| formula | system | method | remark | result |
|---|---|---|---|---|
| gaseous Ru(acac) | name: (acetylacetonato)ruthenium | ωB97M-V//ωB97X-D3(BJ) | a ground state's spin is unsure | ΔE_relax (cation, neutral geometry → cation geometry) -0.07 eV |
| gaseous MnMe(CO)2 | name: dicarbonyl(methyl)manganese | ωB97M-V//ωB97X-D3(BJ) | - | ΔE_relax (cation, neutral geometry → cation geometry) -0.57 eV |
| gaseous Rh(OAc)2 | name: bis(acetato)rhodium | ωB97M-V//ωB97X-D3(BJ) | a ground state's spin is unsure | ΔE_relax (cation, neutral geometry → cation geometry) -0.33 eV |
| gaseous RuF(CO)2 | name: dicarbonylfluororuthenium | ωB97M-V//ωB97X-D3(BJ) | a ground state's spin is unsure | ΔE_relax (cation, neutral geometry → cation geometry) -0.82 eV |
| gaseous RuCl | name: ruthenium monochloride | ωB97M-V//ωB97X-D3(BJ) | - | ΔE_relax (cation, neutral geometry → cation geometry) -0.11 eV |
| gaseous TeMe | name: methyltellurium | ωB97M-V//ωB97X-D3(BJ) | - | ΔE_relax (cation, neutral geometry → cation geometry) -0.01 eV; energy of the relaxed anion relative to the anion at the neutral geometry -0.03 eV |
| gaseous Co(allyl)(CO)2 | name: (allyl)dicarbonylcobalt | ωB97M-V//ωB97X-D3(BJ) | - | ΔE_relax (cation, neutral geometry → cation geometry) -0.29 eV; energy of the relaxed anion relative to the anion at the neutral geometry -0.64 eV |
| gaseous GaMe(PH3) | name: methyl(phosphine)gallium | ωB97M-V//ωB97X-D3(BJ) | - | ΔE_relax (cation, neutral geometry → cation geometry) -0.46 eV |
| gaseous InCl3(thf) | name: trichloro(tetrahydrofuran)indium | ωB97M-V//ωB97X-D3(BJ) | - | ΔE_relax (cation, neutral geometry → cation geometry) -1.07 eV; ΔE for relaxation of the anion from the neutral geometry to a weakly bound fragment complex -1.44 eV |
| gaseous CoF(CO) | name: carbonylfluorocobalt | ωB97M-V//ωB97X-D3(BJ) | - | ΔE_relax (cation, neutral geometry → cation geometry) -0.61 eV |
| gaseous SnOI | name: iodooxotin | ωB97M-V//ωB97X-D3(BJ) | - | E(cation, rearranged minimum) − E(cation, neutral geometry) -2.05 eV; energy of the relaxed anion relative to the anion at the neutral geometry -0.53 eV |
| gaseous InMe(OSiMe3) | name: methyl(trimethylsiloxo)indium | ωB97M-V//ωB97X-D3(BJ) | - | ΔE_relax (cation, neutral geometry → cation geometry) -1.21 eV; energy of the relaxed anion relative to the anion at the neutral geometry -0.41 eV |
| gaseous SiMe3(dmae) | name: (2-dimethylaminoethoxy)trimethylsilane | ωB97M-V//ωB97X-D3(BJ) | - | ΔE_relax (cation, neutral geometry → cation geometry) -0.98 eV |
| gaseous TaCl2I | name: dichloroiodotantalum | ωB97M-V//ωB97X-D3(BJ) | a ground state's spin is unsure | ΔE_relax (cation, neutral geometry → cation geometry) -0.21 eV; energy of the relaxed anion relative to the anion at the neutral geometry -0.27 eV |
| gaseous Au(CNMe) | name: (methyl isocyanide)gold | ωB97M-V//ωB97X-D3(BJ) | - | ΔE_relax (cation, neutral geometry → cation geometry) -0.08 eV |
| gaseous Nb(O)H2 | name: dihydridooxoniobium | ωB97M-V//ωB97X-D3(BJ) | a ground state's spin is unsure | E(cation, rearranged minimum) − E(cation, neutral geometry) -0.64 eV |
| gaseous CoOI | name: iodooxocobalt | ωB97M-V//ωB97X-D3(BJ) | spin-contaminated | E(cation, rearranged minimum) − E(cation, neutral geometry) -0.69 eV |
| gaseous ClF2 | name: chlorine difluoride | ωB97M-V//ωB97X-D3(BJ) | - | ΔE_relax (cation, neutral geometry → cation geometry) -2.05 eV; energy of the relaxed anion relative to the anion at the neutral geometry -1.15 eV |
| gaseous ZrCpH3 | name: (cyclopentadienyl)trihydridozirconium | ωB97M-V//ωB97X-D3(BJ) | - | E(cation, rearranged minimum) − E(cation, neutral geometry) -2.58 eV; energy of the relaxed anion relative to the anion at the neutral geometry -0.29 eV |
| gaseous GaH3(py) | name: trihydrido(pyridine)gallium | ωB97M-V//ωB97X-D3(BJ) | - | ΔE_relax (cation, neutral geometry → cation geometry) -1.01 eV; energy of the relaxed anion relative to the anion at the neutral geometry -0.27 eV |
| gaseous InMe2(SMe) | name: (methanethiolato)dimethylindium | ωB97M-V//ωB97X-D3(BJ) | - | ΔE_relax (cation, neutral geometry → cation geometry) -0.52 eV |
| gaseous MoF3 | name: molybdenum trifluoride | ωB97M-V//ωB97X-D3(BJ) | - | ΔE_relax (cation, neutral geometry → cation geometry) -0.45 eV |
| gaseous Hf(EtCp) | name: (ethylcyclopentadienyl)hafnium | ωB97M-V//ωB97X-D3(BJ) | a ground state's spin is unsure; spin-contaminated | ΔE_relax (cation, neutral geometry → cation geometry) -0.04 eV |
| gaseous SiOF(OH) | name: fluoro(hydroxo)oxosilicon | ωB97M-V//ωB97X-D3(BJ) | - | ΔE_relax (cation, neutral geometry → cation geometry) -0.60 eV; energy of the relaxed anion relative to the anion at the neutral geometry -0.78 eV |